crystal, space group, method, result
GdPSeS3, "P-1, #2", r²SCAN+rVV10, hole mass (at 14° from [1−1−1]) 0.79 m_e; hole mass (at 17° from [110]) 2.0 m_e; hole mass (at 20° from [101]) 3.7 m_e
ordered VW2.5Mo2.5, "C2/m, #12", DFT (r2SCAN), width of hyperbolic range 0.00 eV; mean interband ε2 from 800 to 2500 nm 31
Sr4RhTi3O12, "C2/m, #12", DFT (r2SCAN), states at the Fermi level per eV per atom of its element (Sr 4d) 0.033; states at the Fermi level per eV per atom of its element (Rh 4d) 2.74; states at the Fermi level per eV per atom of its element (Ti 3d) 0.057; states at the Fermi level per eV per atom of its element (O 2p) 0.19
C7H6Cl3NO, "P212121, #19", r²SCAN+rVV10, quadrupole coupling size (N) 2.49 MHz; highest NQR line (N) 2.03 MHz
KPt2F11, "Ibam, #72", DFT (r2SCAN), energy of formation -1.7 eV per atom
Sr2ScAlSe5, "Cmc21, #36", r²SCAN+rVV10, hole mass (along b) 0.60 m_e; hole mass (along a) 1.9 m_e; hole mass (along c) 2.1 m_e
CaMnSn, P4/nmm, r²SCAN + spin-orbit coupling, magnetic anisotropy constant 0.64 MJ/m³; magnetic anisotropy energy 0.30 meV per magnetic atom
Ba2Ag12In7, "P-6, #174", DFT (r2SCAN), nearest neighbours (Ag–In) 2.82 Å; nearest neighbours (Ag–Ag) 2.84 Å; nearest neighbours (Ba–Ag) 3.45 Å
C10H14BrN3O2, Cc, r²SCAN+rVV10, electron mass (at 4° from c) 3.4 m_e; electron mass (at 4° from the normal to the bc plane) 5.2 m_e
LaAgGa2Al, "I-4m2, #119", DFT (r2SCAN), elastic constant (C11) 144 GPa; elastic constant (C12) 42.3 GPa; elastic constant (C13) 57.9 GPa; elastic constant (C33) 148 GPa; elastic constant (C44) 63.2 GPa; elastic constant (C66) 48.0 GPa
Dy(SO4)F, Pnma, DFT (r2SCAN), electron mass (along c) 0.96 m_e; electron mass (along a) 1.3 m_e; electron mass (along b) 2.5 m_e
Ca3Pt3Ge, C2/m, DFT (r2SCAN), field gradient Vzz (Ge) 5.85 ×10²¹ V/m²; field gradient's asymmetry (Ge) 0.45; quadrupole coupling size (Ge) 27.7 MHz; highest NQR line (Ge) 4.54 MHz